Calculated properties

| crystal | symmetry | functional | result | measured |
|---|---|---|---|---|
| Cs2LiAlAs2 | Ibam | r²SCAN+rVV10 | mass density 4.37 g cm⁻³; energy relative to competing phases -55 meV per atom; E_coh 2.98 eV atom⁻¹ | - |
| Sr3SnSe2S2 | Fmm2 | a calculation of effective masses (r²SCAN on HSE06's structure, without spin-orbit coupling) | energy separation between the VBM and the opposite-spin valence band edge 0.00 eV; mean m* of the heavier charge carrier (r²SCAN) 0.27 mₑ | - |
| MgSeO4 (magnesium selenate) | Cmcm | r²SCAN+rVV10 | heat of formation -1.62 eV atom⁻¹ | MgSeO4 (phase not stated): formation enthalpy -968.51 kJ/mol (298 K) |
| Cs2U2O7 (cesium diuranate) | C2/m | HSE06 hybrid DFT | calculated bandgap 3.52 eV | - |
| LiPdH2 | P4/mmm | r2SCAN meta-GGA | magnetic moment 0.00 μB/atom | - |
| BaCuSbSe3 | Cc | HSE06 hybrid DFT | heat of formation -0.96 eV atom⁻¹ | - |
| KNiSe2 | R-3m | r²SCAN, from the optical spectrum | intraband plasma frequency 1.81 eV | - |
| LaNi2B2C (lanthanum nickel borocarbide) | I4/mmm | r2SCAN meta-GGA | bulk resistivity at room temperature 16.9 μΩ-cm | - |
| AuGeAs | C2 | optB86b-vdW | atomic volume 21.8 Å3/atom | - |
| Hg3Tl | Pm-3m | DFT (PBEsol) | heat of formation -0.03 eV atom⁻¹ | - |
| LiAl(CN2)2 | C2/m | HSE06 hybrid DFT | calculated bandgap 4.67 eV | - |
| CeNiGa | P-62m | r2SCAN meta-GGA | mass density 8.29 g cm⁻³; energy relative to competing phases -44 meV per atom; E_coh 4.42 eV atom⁻¹; N(E_F) 0.64 per eV per atom | - |